At the r2SCAN+U level, MnAgAs2O7 (C2) shows a zz component of the Ag electric-field-gradient tensor in its principal axis system of -6.88 ×10²¹ V/m², an asymmetry parameter of the electric field gradient at Ag of 0.80, a zz component of the Mn electric-field-gradient tensor in its principal axis system of 4.06 ×10²¹ V/m², an asymmetry parameter of the electric field gradient at Mn of 0.02, an absolute value of the nuclear quadrupole coupling constant of manganese of 32.4 MHz and a maximum manganese nuclear quadrupole resonance (NQR) frequency of 9.73 MHz. According to r2SCAN+U, Ni2LiNaF6 (R3) has a zz component of the Na electric-field-gradient tensor in its principal axis system of 1.07 ×10²¹ V/m², an asymmetry parameter of the electric field gradient at Na of 0.00, an absolute value of the nuclear quadrupole coupling constant of sodium of 2.70 MHz, a maximum sodium nuclear quadrupole resonance (NQR) frequency of 1.35 MHz, a zz component of the Li electric-field-gradient tensor in its principal axis system of 0.059 ×10²¹ V/m² and an asymmetry parameter of the electric field gradient at Li of 0.00. According to r2SCAN meta-GGA, AlGaCoFe (I-4m2) has a zz component of the Ga electric-field-gradient tensor in its principal axis system of -1.46 ×10²¹ V/m², an asymmetry parameter of the electric field gradient at Ga of 0.00, an absolute value of the nuclear quadrupole coupling constant of gallium of 6.04 MHz, a maximum gallium nuclear quadrupole resonance (NQR) frequency of 3.02 MHz, a zz component of the Al electric-field-gradient tensor in its principal axis system of -0.84 ×10²¹ V/m² and an asymmetry parameter of the electric field gradient at Al of 0.00. At the r2SCAN meta-GGA level, BiIn5 (C2/m) shows a zz component of the Bi electric-field-gradient tensor in its principal axis system of -22.3 ×10²¹ V/m², an asymmetry parameter of the electric field gradient at Bi of 0.25, an absolute value of the nuclear quadrupole coupling constant of bismuth of 227 MHz and a maximum bismuth nuclear quadrupole resonance (NQR) frequency of 37.7 MHz. According to r2SCAN meta-GGA, AgNa5Cl6 (C2/m) has a zz component of the Ag electric-field-gradient tensor in its principal axis system of -0.096 ×10²¹ V/m² and an asymmetry parameter of the electric field gradient at Ag of 0.23. According to r2SCAN meta-GGA, Sc2CuSbO6 (R3) has a zz component of the Cu electric-field-gradient tensor in its principal axis system of 11.3 ×10²¹ V/m², an asymmetry parameter of the electric field gradient at Cu of 0.00, an absolute value of the nuclear quadrupole coupling constant of copper of 60.2 MHz, a maximum copper nuclear quadrupole resonance (NQR) frequency of 30.1 MHz, a zz component of the Sb electric-field-gradient tensor in its principal axis system of 2.48 ×10²¹ V/m² and an asymmetry parameter of the electric field gradient at Sb of 0.00. At the r2SCAN meta-GGA level, ScZrAs2 (I41/amd) shows a zz component of the Sc electric-field-gradient tensor in its principal axis system of 0.25 ×10²¹ V/m², an asymmetry parameter of the electric field gradient at Sc of 0.00, an absolute value of the nuclear quadrupole coupling constant of scandium of 1.33 MHz, a maximum scandium nuclear quadrupole resonance (NQR) frequency of 0.286 MHz, a zz component of the Zr electric-field-gradient tensor in its principal axis system of 0.31 ×10²¹ V/m² and an asymmetry parameter of the electric field gradient at Zr of 0.00. According to r2SCAN+U, WMnO3F2 (Cmcm) has a zz component of the F electric-field-gradient tensor in its principal axis system of -6.25 ×10²¹ V/m² and an asymmetry parameter of the electric field gradient at F of 0.89. At the r2SCAN meta-GGA level, Zn3CoZr2 (R-3m) shows a zz component of the Zr electric-field-gradient tensor in its principal axis system of 2.00 ×10²¹ V/m², an asymmetry parameter of the electric field gradient at Zr of 0.00, an absolute value of the nuclear quadrupole coupling constant of zirconium of 8.50 MHz, a maximum zirconium nuclear quadrupole resonance (NQR) frequency of 2.55 MHz, a zz component of the Co electric-field-gradient tensor in its principal axis system of 3.14 ×10²¹ V/m² and an asymmetry parameter of the electric field gradient at Co of 0.00. At the r2SCAN meta-GGA level, InTa7 (Cmmm) shows a zz component of the In electric-field-gradient tensor in its principal axis system of -4.76 ×10²¹ V/m², an asymmetry parameter of the electric field gradient at In of 0.84, an absolute value of the nuclear quadrupole coupling constant of indium of 88.9 MHz and a maximum indium nuclear quadrupole resonance (NQR) frequency of 13.9 MHz. At the r2SCAN meta-GGA level, Ga2In3Mg3 (C2/m) shows a zz component of the Ga electric-field-gradient tensor in its principal axis system of -1.62 ×10²¹ V/m², an asymmetry parameter of the electric field gradient at Ga of 0.55, an absolute value of the nuclear quadrupole coupling constant of gallium of 6.69 MHz and a maximum gallium nuclear quadrupole resonance (NQR) frequency of 3.51 MHz. At the r2SCAN meta-GGA level, YScAg2 (P4/mmm) shows a zz component of the Ag electric-field-gradient tensor in its principal axis system of -1.69 ×10²¹ V/m² and an asymmetry parameter of the electric field gradient at Ag of 0.00.